first transition state in the aqueous oxidation of the Si-Si bond of SiH3-SiH3 (a cluster model of silicon) by HO2⁻, 1 further explicit water, etchant at 1 mol/L, multistep oxidation; at this point: Si-O forms | ωB97M-V/SMD//B3LYP-D4 | Si-Si WBO (bond to leaving group) 1 | IAO-derived charge of the silicon center 0.39 e | net atomic charge of the leaving Si from IAO population analysis 0.43 e
Co (space group Fm-3m, no. 225), P_i migration, ferromagnetic state | RPBE (remark: not checked against measurements) | migration barrier for 3D diffusion without ZPE correction 0.99 eV | 3D migration energy barrier E_m with zero-point correction 0.96 eV
Ca-Ti co-doped wurtzite AlN with 16.7% Ca and 16.7% Ti on the cation sites, film orientation (0001), -3% biaxial strain, single quasi-random Al32Ca8Ti8N48 supercell, lowest unconstrained path located for switching 48 formula units | HSE06 on r2SCAN+rVV10 geometries (remark: not checked against measurements) | polarization reversal barrier 53.4 meV per formula unit
missing O atom near the interface of a SiO2 film on GaN(1-100), interface 1, depth 1.5 Å into a-SiO2, 2 silicon neighbors | hybrid DFT (HSE06) (remark: one site in one model; shallow levels aren't counted; the defect moves or rebonds away from this site) | thermodynamically stable charge state for E_F at the GaN valence band maximum 2 e | thermodynamically stable charge state at E_F = E_CBM in GaN 0.00 e
surface reaction cyclo[C(CH2CH3)(O)CHCHCHCH](ads) → EtCp(ads) + O(ads) on Ir(100) | r2SCAN+rVV10//rev-vdW-DF2 (remark: the same calculation in rev-vdW-DF2 missed its lab check) | forward activation barrier from the adsorbed reactant 0.73 eV
AlF3, recoiling Al atom, α-AlF3 structure, bonded to 6 F, 176-atom cell at 0 K, kicked along [1 -0.81 -0.19 0.09], 38° from pointing at a bonded neighbour, on a line that passes 1.0 Å from the F atom 3.4 Å ahead, one trajectory after a recoil of 42.8 eV | r2SCAN molecular dynamics | PKA displacement at t = 404.63 fs 0.17 Å
a-InGaZnO (In:Ga:Zn = 10:1:1), O atom (of a hydroxyl; neighbours In at 2.17 Å (which has 6 O), In at 2.27 Å (5 O), Zn at 2.34 Å (5 O); H at 0.986 Å; 0.99 Å from the defect) at interstitial H (charge -1; as a hydroxyl; nearest metals Ga at 2.4 Å, In at 2.6 Å, In at 2.7 Å, In at 2.7 Å and In at 3.2 Å) | HSE06 on r2SCAN geometries (remark: such values missed their lab check; a learned potential made the glass; metals trap two of the electrons, and in HSE06 such forms are almost never as stable as charge +1; includes a lasting rearrangement of the glass) | ¹⁷O quadrupole coupling constant (C_Q) -5.32 MHz | asymmetry η_Q of the quadrupole coupling tensor 0.13
SiN(CH3)2 + H → HN(CH3)2 + Si, all adsorbed, on Si-terminated HfSi(210) (axes b < c < a) | optB88-vdW//rev-vdW-DF2 (remark: not checked against measurements) | reaction energy for separately adsorbed reactants and products -0.04 eV
NbSi2 (space group P6222, no. 180), vacancy-mediated migration of In, Si-site species + V_Si pair, chemical-potential range cut off by elemental precipitation or spontaneous vacancies, stability against other compounds not imposed | optB86b-vdW on r2SCAN geometries (remark: the same calculation in r2SCAN missed its lab check; diffusion in real samples may be far faster) | diffusion activation energy at the equilibrium vacancy concentration under Nb-rich conditions 2.28 eV | diffusion activation energy at the equilibrium vacancy concentration under Si-rich conditions 3.08 eV
alpha-quartz SiO2, C incorporated on the O sublattice next to a missing O atom, total magnetic moment 1 μB for q = -1 and 0 μB for q = -2 | hybrid DFT (HSE06) (remark: such barriers missed their lab check, and real ones can be far lower) | classical electron capture barrier at charge -1 from the configuration coordinate diagram 0.00 eV | nonradiative electron capture barrier in the Marcus approximation, charge state -1 before capture 0.00 eV
α-Al2O3 (space group R-3c), Mn on Al's site, net spin 4 μB at charge 0 and 5 μB at charge -1 | DD-r2SCAN | (0/1−) CTL above the VBM 4.55 eV | (0/1−) CTL below the CBM 5.60 eV
zinc-blende GeSi, P incorporated on the Ge sublattice, ordered approximant, net defect charge +1 e | HSE06 (partly with r2SCAN force constants) + T-matrix (remark: not checked against measurements; the real, disordered material conducts heat much less well) | frequency of the lowest phonon-scattering resonance, sharp or broad, determined from scattering phase shifts 4.8 THz
a parallel bilayer of MgBr2 on ZrSe2 sliding from AbC AbC to AbC BcA stacking, sites lettered from the bottom, anions in capitals, strained to a common lattice | DFT (LDA) (remark: not checked against measurements) | lattice const. 3.726 Å | change in the electrostatic potential offset (upper vacuum plateau minus lower) -87.2 mV | switchable 2D sheet polarization (half the size of the change in dipole per area normal to the plane) 0.386 pC/m | barrier to interlayer sliding from the AbC AbC stacking order 20.94 meV per unit cell | interlayer sliding barrier per area (AbC AbC start) 1.741 meV/Å^2 | sliding activation energy out of AbC BcA stacking 4.95 meV per unit cell
non-crystalline Si2N2O with functional groups at areal densities of 1.7 nm⁻² (NH2), 3.4 nm⁻² (OH) and 3.4 nm⁻² (NH), etch step (*N)(*O)2Si(NH2) + HF(g) + NH3(g) → (*N)(*O)2SiF + NH3(g) + NH3(g) (HF replacing NH2, with NH3 as the proton's relay), at the silicon atom that originally has 1.63 and 1.64 Å Si-O bonds and 1.71 and 1.72 Å Si-N bonds, losing the 1.71 Å bond, 1.18 nm² per cell | r2SCAN+rVV10 (remark: this method missed its lab check on barriers; a higher saddle may lie on the way; its edge-sharing tetrahedra may be unusually reactive; one patch of a glass that a learned potential made; one site of one small amorphous model; the saddle covers only a later part of the step; the saddle may be that of another motion; the surface is metastable, as it has a lower form) | barrier height relative to the separated reactants -1.30 eV | overall reaction barrier, taken as the greatest climb from any state to a later one on the energy profile including desorption 1.31 eV
Mo2C (space group Pbcn, no. 60), vacancy-mediated migration of Ti, on the Mo site, paired with a V_Mo, axes a < c < b | RPBE on r2SCAN geometries (remark: not checked against measurements; activation energies built on it missed their lab check) | migration barrier E_m (∥ [100]) 2.60 eV | upper bound on the migration barrier within the (010) plane 2.68 eV | upper bound on the migration barrier for three-dimensional diffusion 2.76 eV | maximum saddle-point energy of the dopant-moving jumps, with the lowest dopant–vacancy pair as zero 2.57 eV
pristine Ru(0001) slab, band of the symmetric Ru-F stretch of F bonded to three Ru (one mode per cell) at the reacting site after the step WF6 → WF5* + F*, lateral cell size 1.0 nm² | rev-vdW-DF2 (remark: the product may have lower forms) | average length of the bonds undergoing the stretching vibration 2.255 Å
single Cl adatom on monolayer WS2 | DFT-PBEsol (remark: the same calculation in r2SCAN+rVV10 missed its lab check on barriers) | adatom migration barrier for hopping in the most favorable direction 0.196 eV
OSG (SiCOH) with one methyl group per Si atom (modeled as Si22C22O33H66), reaction Si-O + CH3OH → Si-OCH3 + H-O of one molecule with one Si-O bond, single typical site: bond length 1.63 Å, Si under attack with 3 O and 1 C neighbors, departing O with 2 Si neighbors and a bond angle of 148° | r2SCAN+rVV10 (remark: this method missed its lab check on reaction energies; the glass is a bond-switching model) | reaction energy relative to the gas-phase molecule and the pristine glass (negative = exothermic) 0.10 eV
a-GaZnO (Ga:Zn = 2:1), O atom (bonded to 1 Ga and 2 Zn; 3.32 Å from the defect) at an O vacancy (charge +2; the missing O was bonded to 3 Ga; nearest metals Ga at 2.1 Å, Ga at 2.1 Å, Ga at 2.6 Å, Ga at 2.8 Å and Zn at 2.9 Å) | HSE06 on r2SCAN geometries (remark: such values missed their lab check; a learned potential made the glass) | ¹⁷O quadrupole coupling constant (C_Q) 3.69 MHz
MoP (space group P-6m2, no. 187), O_i migration, fastest diffusion direction, nearly isotropic, p(O2) = 1 bar, assuming a dilute solution and no compound formation | r2SCAN + harmonic transition-state theory (remark: not checked against measurements) | log₁₀ of the permeability Φ (atoms m⁻¹ s⁻¹) at 100 °C -17.1 | log₁₀ of the permeability Φ (atoms m⁻¹ s⁻¹) at 400 °C -1.3 | log₁₀ of the permeability Φ (atoms m⁻¹ s⁻¹) at 800 °C 6.1
complex of hydrogen with silicon-site sulfur close to where Si4O5N2 meets (001)-oriented Si, distance from interface 1 into the Si: 2.9 Å | hybrid DFT (HSE06) (remark: one site in one model) | spin-only total magnetic moment of the supercell, charge state +1 0.00 Bohr magnetons
HfSiO4 (space group I41/amd, no. 141), Er incorporated on the Hf sublattice | hybrid DFT (HSE06) (remark: a lower state may be missing; a further charge may be stable; not checked against measurements) | highest stable defect charge state 1 e | lowest stable charge state q -1 e
Mo (space group Im-3m, no. 229), pair of nitrogen interstitials, 108-site cell, pair separation 2.83 Å, 2 common host neighbours, 6 Mo neighbours for each N | RPBE on rescaled r2SCAN geometries (remark: not checked against measurements; the interaction reaches far, so further shells and periodic images may matter) | binding energy (positive for attraction) 0.286 eV
RuAl(110)/Pca2_1-Hf0.5Zr0.5O2(001)/RuAl(110) heterostructure under short-circuit boundary conditions, 8 cation planes thick, ordered alloy, CsCl-type RuAl strained to fit the film, abrupt single-domain model, polarization counted from cubic fluorite, with 1 O removed for each outermost cation at its top interface | TASK on r2SCAN+rVV10 geometries (remark: not checked against measurements; such voltages were far off in lab checks, mostly with the wrong sign) | internal bias voltage at zero displacement field (top minus bottom electron barrier height) -0.85 V